First-principles data

single gallium adatom on a bare AlN(10-10) surface by r2SCAN+rVV10 -> shortest adatom–N bond length at the global-minimum site 2.07 Å, height h at the preferred adsorption site, above the top atom of the clean surface 1.86 Å, Bader charge in the most favourable adsorption site 0.19 e, adatom spin moment magnitude (Hirshfeld) at the preferred adsorption site 0.48 μB
amorphous HfO2 film on amorphous In3GaZn2O8, Zn atom (bonded to 3 O at 1.86 to 1.92 Å; 1.3 Å from the defect's centre; 1.5 Å into the amorphous In3GaZn2O8 from the interface) at an O vacancy with added 2 H (charge +4; 0.3 Å into the amorphous In3GaZn2O8 from the interface) in a stack by r2SCAN ΔSCF on HSE06 geometries (remark: atoms' shifts narrowly missed their lab check; one small model of the interface; includes a wider rearrangement of the stack; the passivant doesn't stay bonded at the defect) -> ΔEB(Zn 2p) relative to the same atom in the defect-free system 1.80 eV
amorphous Al2O3 on amorphous InGaZn4O7, added N atom (bonded to 1 N at 1.16 Å and 1 Zn at 2.21 Å with an angle of 126°; 0.7 Å into the amorphous Al2O3 from the interface) at an O vacancy with 2 N in place of 2 O beside it (charge +5; spin moment 1 μB; 0.9 Å into the amorphous Al2O3 from the interface) in a stack by HSE (remark: one small model of the interface; includes a wider rearrangement of the stack; atoms move off their sites) -> nitrogen partial atomic charge (IAO scheme, ground state) -0.22 e
interstitial Si near the interface of Si4O5N2 on Si(001), 1.2 Å into the Si from interface 1, bonded to 1 N + 1 O + 1 Si at charge +2, bonded to 1 N + 3 Si at charge 0 by HSE (remark: one site in one model) -> M_tot (spin) for charge state +2 0.00 μB, length of the shortest bond formed by the Si atom, with O, charge state +2 1.792 Å, IAO-based partial atomic charge on Si at total charge +2 0.65 e
biaxially strained (−1.5%) clean Si(001)-(2×1), neutral N atom on Si's site, 2.29 nm² simulation cell by r2SCAN+rVV10 -> average N bond length to host neighbours, layer 9 1.83 Å
clean monoclinic HfO2(001) slab, C atom (bonded to 3 H and C; one of 4 alike) of intact adsorbed Si(OEt)4, areal coverage of 0.95 per square nanometer by r2SCAN on r2SCAN+rVV10 geometries (remark: the surface is metastable, as it has a lower form; partly dissociated, with a bond stretched by over 18%; at best metastable, as a reacted form is lower) -> Bader effective charge of carbon in the ground state 0.03 e, Bader charge on C in the core-hole state, including the charge of the hole -1.12 e, number of electrons gained by the adsorbate on core-hole formation from Bader analysis, which overestimates the charge transfer 0.11, max–min spread in initial-state C 1s chemical shifts among like atoms 0.21 eV
bare (111)-oriented aluminum surface, surface Al atom (bonded to 8 Al, and to W of the adsorbate; 0.2 Å below the adsorbate-free surface's top heavy atom) beside the adsorbed product of the step WF6 → WF5* + F*, areal coverage of 0.91 per square nanometer by RPBE ΔSCF on r2SCAN+rVV10 geometries (remark: its lab check passed, but had no case like this; the product may have lower forms) -> Al 2p3/2 core-level binding energy (CLBE, Fermi-level reference, aligned to one measured peak) 72.23 eV, aluminum 2p3/2 core-electron binding energy shift (ΔCEBE) from the same level in the substrate -0.42 eV
aqueous-phase reaction of HF, aided by H3O⁺, with the silicon nitride model compound Si(NHSiH3)(OH)2-NHSiH3 to break the Si–N bond, 3 extra explicit H2O, [preassociated etchant] = 1 M, associative mechanism by ωB97M-V/SMD//B3LYP-D4 (remark: this method missed its lab check; rough, as its top isn't a saddle; ωB97M-V's Si-N barriers are far below those from measured etch rates) -> Gibbs free energy barrier at 25 °C (largest rise from the reactants or any preceding minimum) 32.5 kJ mol⁻¹, common logarithm of the transition-state theory (TST) rate per bond per second with 1 molar pre-associated etchant at 25 °C 7.1
amorphous Si3N4 with 4.3 NH2 and 4.3 NH per nm², etch step (*N)SiF3 + HF(g) → *NH + SiF4(g) (HF breaking the last Si-N back bond, with a neighbouring group of the surface as the proton's relay; once the site has reacted with 2 HF), at the Si that starts bonded to F at 1.57, F at 1.58, F at 1.59 and N at 1.68 Å, whose 1.68 Å bond breaks, 1.16 nm² cell by rev-vdW-DF2//r2SCAN+rVV10 (remark: not checked against measurements; one patch of a glass that a learned potential made; one site of one small amorphous model; the reference surface relaxed to a lower form; the surface is metastable, as it has a lower form) -> reactant adsorption energy (negative if bound) -0.80 eV, rxn energy (sep. reactants → sep. products, best site found) -0.80 eV
Ti(C6H6)2/SiHCl3 process 5 Ti(C6H6)2 (gas) + 12 SiHCl3 (gas) -> Ti5Si3 (solid) + 10 C6H6 (gas) + 9 SiCl4 (gas) + 6 H2 (gas) by CCSD(T) with measured sublimation enthalpies and rev-vdW-DF2's formation energy of the solid -> ΔrH(298 K) -5.54 eV
theta-Al2O3 (space group C2/m), interstitial H, net spin 1 μB at charge 0 and 0 μB at charge -1 by HISS (remark: one charge is never the lowest (negative U); such values missed their lab check) -> relaxation energy in charge state 0, from the equilibrium geometry of charge state -1 2.36 eV, Huang-Rhys parameter for charge state 0, from the relaxed geometry of charge state -1 29, effective harmonic phonon energy of the q = 0 potential energy curve in the 0/-1 configuration coordinate diagram 77 meV, relaxation energy in charge state -1, from the equilibrium geometry of charge state 0 2.98 eV, Huang-Rhys parameter for charge state -1, from the relaxed geometry of charge state 0 33, effective harmonic phonon energy of the q = -1 potential energy curve in the 0/-1 configuration coordinate diagram 90 meV
adsorbate-free Si(100) with buckled Si-Si dimers in a p(2×2) arrangement, C atom (in C4H13N2Si; bonded to 3 H and N; C-N 1.45 Å) of reacted SiH(NMe2)3 (split into C4H13N2Si (on Si) and C2H6N (on Si)), areal coverage of 0.85 per square nanometer by r2SCAN ΔSCF on r2SCAN+rVV10 geometries (remark: not checked against measurements; other products may be lower) -> C 1s XPS chemical shift vs. gas-phase SiH[N(CH3)2]3 (C bonded to 3 H and N) -0.12 eV
amorphous ternary oxide containing gallium and zinc in a mole ratio of 1 to 1, O atom (bonded to 2 Ga and 2 Zn at 1.89 to 2.09 Å), pristine, quenched model 4 by HSE06 on r2SCAN geometries (remark: such values missed their lab check; a learned potential made the glass) -> nuclear quadrupole coupling constant C_Q of ¹⁷O -2.67 MHz
amorphous In-Ga-Zn oxide (In:Ga:Zn = 3:1:1), O atom (bonded to 4 In; 3.10 Å from the defect) at an O vacancy holding one H (charge -1; as H on metal; the missing O was bonded to 3 In and 1 Ga; nearest metals Ga at 1.6 Å, In at 1.8 Å, In at 2.3 Å, In at 2.7 Å and In at 3.4 Å) by r²SCAN (remark: not checked against measurements; a learned potential made the glass; metals trap two of the electrons, and in HSE06 such forms are almost never as stable as charge +1; without the cell's charged background, about 0.2 eV higher per unit of positive charge; with the core hole its sign may differ) -> O 1s binding energy shift without final-state effects, relative to the O average in the defect-free film 0.01 eV, initial-state chemical shift of the O 1s XPS binding energy from the same atom's defect-free value 0.04 eV
amorphous ternary oxide containing indium and zinc in a mole ratio of 1 to 1, In atom (with a share of the trapped electrons; neighbours O at 2.12, 2.13, 2.14 and 2.24 Å; nearest metal Zn at 2.66 Å; 3.12 Å from the defect) at interstitial H (charge -1; as a hydroxyl; nearest metals In at 2.5 Å, In at 2.7 Å, In at 2.8 Å, In at 2.8 Å and In at 3.1 Å) by HSE06 on r2SCAN geometries (remark: such values missed their lab check, which had only other elements; a learned potential made the glass; it may ionize in a larger cell; metals trap two of the electrons, and in HSE06 such forms are almost never as stable as charge +1) -> indium-115 quadrupolar coupling C_Q -142 MHz, asymmetry parameter η of the electric field gradient tensor 0.70
CH3OH* → CH2OH* + H* on Ir(111) already carrying 2.9 × 10¹⁴ CH2CHCH2/cm², periodic surface cell of 1.03 square nanometres by RPBE//rev-vdW-DF2 (remark: not checked against measurements) -> ΔE of reaction with adsorbates at infinite separation 0.65 eV
SiH2I2* → SiH2I* + I* step on Si-terminated t-MoSi2(112) at a N(CH3)2 precoverage of 4.0 nm⁻², periodic surface cell of 1.24 square nanometres by harmonic transition-state theory on optB88-vdW//rev-vdW-DF2 (remark: the same calculation in rev-vdW-DF2 missed its lab check on clean surfaces' barriers; the barrier may be too high, as the path starts above the reactants' lowest state; the surface itself rearranges; the layer rearranges into a higher form than its reference, and a lower one may exist; DFT didn't follow the whole path) -> log10 of the forward rate coefficient in s⁻¹ at 200 °C -1.7, log10 of the forward rate coefficient in s⁻¹ at 300 °C 0.8, log10 of the forward rate coefficient in s⁻¹ at 400 °C 2.6, log10(k_rev/s⁻¹) at 300 °C, per site at unit coverages -5.5, log10 γ (reaction probability per gas-phase collision with the surface, no blocking by the layer, 300 °C) -11.4
amorphous In-Zn oxide (In:Zn = 5:1), O atom (neighbours Zn at 2.03 Å (which has 4 O), In at 2.12 Å (5 O), In at 2.20 Å (6 O), In at 2.38 Å (5 O); 3.1 Å from the defect) at an O vacancy holding one H (charge +1; as H on metal; the missing O was bonded to 3 In; nearest metals In at 1.9 Å, In at 2.0 Å, In at 2.1 Å, In at 3.6 Å and In at 3.7 Å) by LAK on r2SCAN geometries (remark: such values missed their lab check; a learned potential made the glass) -> nuclear quadrupole coupling constant C_Q of ¹⁷O 1.09 MHz, asymmetry parameter η of the electric field gradient tensor 0.45
Mo-site Pt in free-standing 2H-MoSe2 single layer by rev-vdW-DF2 (remark: such values missed their lab check) -> (-1/0) CTL below the CBM 0.44 eV
bare (111)-oriented copper surface, N atom (bonded to C and W, and to Cu of the surface) of intact adsorbed W(NtBu)2(NMe2)2, areal coverage of 0.67 per square nanometer by RPBE ΔSCF on r2SCAN+rVV10 geometries (remark: not checked against measurements) -> core-level N 1s binding-energy shift (relative to N bonded to C and W in gaseous W(NtBu)2(NMe2)2, after adding the adsorbate-free surface's work function) 0.23 eV
AlSb (space group F-43m, #216), O on Sb's site at the Sb core of the 90° Shockley partial, Burgers vector 1/6⟨112⟩, line along ⟨110⟩, glide plane (111), core structure: glide set, with the double-period reconstruction, one defect per 17.5 Å of line by r²SCAN (remark: this method missed its lab check in Si; includes the potential of a charged line, which depends on the cell) -> dislocation binding energy for a Fermi level 0.31 eV above the valence band maximum, positive if attractive 1.96 eV, dislocation binding energy for a Fermi level 0.77 eV above the valence band maximum, positive if attractive 2.40 eV
4H-SiC(0001) with a monolayer of OH (one on each top Si site), W atom (in F5W; bonded to 5 F, and to O of the surface) of the adsorbed product of the step O-H* + WF6 → O-WF5* + HF, areal coverage of 1.02 per square nanometer by PBEsol ΔSCF on r2SCAN+rVV10 geometries (remark: not checked against measurements; an idealized termination; the product may have lower forms; less sure, as electrons probably drifted into a level that the hole pulls down; less sure for a transition metal in a compound) -> shift in W 4f7/2 core ionisation energy relative to tungsten attached to 6 F in WF6 gas -4.03 eV
amorphous ternary oxide containing gallium and zinc in a mole ratio of 5 to 1, O atom (bonded to 3 Ga; to 2 Ga and 1 Zn without the defect; 2.55 Å from the defect) at interstitial H (charge -1; as H on metal; nearest metals Ga at 1.6 Å, Ga at 2.1 Å, Ga at 2.5 Å, Ga at 3.0 Å and Ga at 3.7 Å) by HSE06 on r2SCAN geometries (remark: such values missed their lab check; a learned potential made the glass; usually not the lowest form at this charge; includes a lasting rearrangement of the glass) -> nuclear quadrupole coupling constant C_Q of ¹⁷O 3.79 MHz
near-interfacial V_O in an amorphous La2O3/HfO2 bilayer, both layers amorphous, distance to interface 1 = 4.3 Å, in a-HfO2, Hf coordination number 3, EF − E_VBM(a-La2O3) = 0, μ from the O2 molecule by HISS (remark: one site in one model; not checked against measurements) -> defect formation energy E_f for q = +1 3.44 eV, defect formation energy E_f for q = 0 7.09 eV
TiSi2 (space group Cmcm, #63), vacancy-assisted Zr migration, replacing titanium, paired with a titanium vacancy, with a < c < b by PBEsol on r2SCAN geometries (remark: not checked against measurements; an upper bound; activation energies built on it missed their lab check) -> activation energy for migration in the [001] direction 5.72 eV, upper limit of the migration energy within the (010) plane 6.36 eV, upper bound on the barrier to 3D long-range migration, Em 7.41 eV, highest transition-state energy among the impurity hops, referenced to the ground-state impurity–vacancy complex 4.18 eV
InGaZnO4 (amorphous, quench rate = 3 K/ps), O atom (neighbours Ga at 1.93 Å (which has 5 O), Ga at 1.99 Å (5 O), In at 2.26 Å (6 O), In at 2.27 Å (6 O); 1.67 Å from the defect) at an O vacancy (charge +2; the missing O was bonded to 3 Ga; nearest metals Ga at 1.6 Å, Ga at 2.1 Å, Ga at 2.7 Å, Ga at 2.7 Å and In at 3.2 Å) by r2SCAN with a full core hole (remark: such values missed their lab check; a learned potential made the glass; includes a lasting rearrangement of the glass) -> O K-edge onset energy relative to that of the same atom in the defect-free cell 0.29 eV, centre-of-gravity shift of the O K-edge absorption spectrum with respect to the same atom in the defect-free cell 0.20 eV
clean Ge(001)-(2×1) apart from the reaction site, reaction SiH2Cl* → SiHCl* + H* (decomposition of an adsorbed fragment; the group's H moves to a surface Ge atom that is two bonds from its site, and its Si atom bonds to a surface Ge atom that is two bonds from its site) at the two atoms of one dimer (Ge-SiH2Cl and Sn-Cl), 2.56 nm² simulation cell by RPBE//r2SCAN+rVV10 (remark: not checked against measurements; the reference surface relaxed to a lower form) -> reaction energy to the product at the most stable site found -0.02 eV
Os (space group P63/mmc, #194), tensile loading in the [2-1-10] direction, uniaxial stress state by r²SCAN -> separation of the neighboring osmium atoms pulled apart most under tensile loading to 0% strain 2.738 Å, separation of the neighboring osmium atoms pulled apart most under tensile loading to 1% strain 2.765 Å, separation of the neighboring osmium atoms pulled apart most under tensile loading to 2.5% strain 2.807 Å, separation of the neighboring osmium atoms pulled apart most under tensile loading to 5% strain 2.875 Å, separation of the neighboring osmium atoms pulled apart most under tensile loading to 7.5% strain 2.943 Å, separation of the neighboring osmium atoms pulled apart most under tensile loading to 10% strain 3.012 Å
HfN (space group Fm-3m, #225), point defect Sn_{N}, element-rich limits at μi = μi(pure element) or where a vacancy formation energy reaches zero, other compounds neglected by RPBE on r2SCAN geometries (remark: not checked against measurements) -> dissolution energy of Sn from bulk Sn (Hf-rich) 7.31 eV, dissolution energy of Sn from bulk Sn (N-rich) 8.08 eV
post-reaction complex of the ligand exchange SiF3CH2CH3 + Zn(C2H5)2 → SiF2(CH2CH3)2 + Zn(C2H5)F in the gas phase, spin singlet by ωB97M-V//ωB97X-D3(BJ) (remark: not checked against measurements) -> enthalpy relative to the separated reactants at 298 K -5.7 kJ mol⁻¹
near-interfacial V_O in an amorphous Y2O3/SiO2 bilayer, both layers amorphous, layer: amorphous Y2O3, distance from interface 1: 1.7 Å, bonded atoms: 4 Y by TASK (remark: one site in one model; not converged with the cell's size; a lower structure may be missing; the same calculation in HSE06 missed its lab check) -> thermodynamic transition level ε(+2/0) relative to the valence band maximum of amorphous Y2O3 3.72 eV
A-type La2O3, Ge_{La}-Ge_{La} associate, q = 0 by r²SCAN (remark: such values missed their lab check) -> O 1s binding energy shift relative to defect-free bulk in the initial-state approximation (single atom 4.3 Å from the defect centre) -0.40 eV, O 1s binding energy shift relative to defect-free bulk in the initial-state approximation (single atom 4.4 Å from the defect centre) -0.34 eV, O 1s binding energy shift relative to defect-free bulk in the initial-state approximation (single atom 4.5 Å from the defect centre) -0.19 eV, O 1s binding energy shift relative to defect-free bulk in the initial-state approximation (single atom 4.9 Å from the defect centre) -0.03 eV